DFT-HSE06 gives SnSm₂S₅ (space group Pbam, #55) (remark: 4f levels left out) a calculated band gap of 0.75 eV.
DFT-HSE06 gives AcLa₃O₄Cl₄ (space group Pmm2, #25) a calculated least direct gap of 5.80 eV, a density of 5.86 g/cm³ and an energy above competing phases of 3 meV/atom.
DFT-r2SCAN predicts that RbSc(SeO3)2 (space group P63mc) has a net moment of 0.00 μB per atom.
r2SCAN+rVV10 predicts that BeRuLa (space group P4/nmm, #129) has an energy of formation of -0.17 eV per atom.
In experiments on NaF (Fm-3m), the band gap is 11.5 eV. DFT-HSE06 gives NaF (space group Cmmm) a calculated band gap of 7.84 eV.
DFT-r2SCAN predicts that BiNi₉ (space group P-3, #147) (remark: the magnetic order is undecided) has a largest atomic moment of 0.82 μB, a magnetisation of 0.55 T, a size of the spin polarisation at Fermi level of 67 % and a lead of parallel spins over the best other order of 2 meV per magnetic atom.
DFT-r2SCAN predicts that Fe₂GeO₅ (space group I4₁/amd, #141) has a density of 4.57 g/cm³, an energy above competing phases of 110 meV/atom and a cohesive energy of 5.05 eV/atom.
DFT-r2SCAN predicts that double perovskite IrLa₂LiO₆ has a density of 7.72 g/cm³, an energy above competing phases of -42 meV/atom and a cohesive energy of 5.94 eV/atom.
r2SCAN+U gives NiLiSi₂O₆ (space group C2/c, #15) a net moment of 0.10 μB per atom.
DFT-HSE06 gives In₂KBr₃ (space group Cmcm, #63) a calculated band gap of 1.96 eV.
DFT-r2SCAN predicts that MnSr₂P₂ (space group P4/nmm, #129) has a volume of 26.4 Å³ per atom.
DFT-PBE gives LaCo4Mn3O12 (space group Im-3) a density of 6.33 g/cm³, an energy above competing phases of 92 meV/atom and a cohesive energy of 5.22 eV/atom.
HSEsol gives KAlTe2 (space group Pna21) a volume of 35.5 Å³ per atom.
HSEsol gives TaRbCl₆ (space group C2/c, #15) a calculated least direct gap of 3.98 eV, a calculated band gap with spin-orbit coupling of 3.92 eV, a density of 3.55 g/cm³ and an energy above competing phases of -68 meV/atom.
When BeSe (F-43m) is measured, the band gap is 4.2 eV. HSEsol predicts that BeSe (space group R3m) has a calculated band gap of 3.87 eV.
r2SCAN+U predicts that CeYSc2O6 (space group Pmc21) has a density of 5.42 g/cm³ and an energy above competing phases of 14 meV/atom.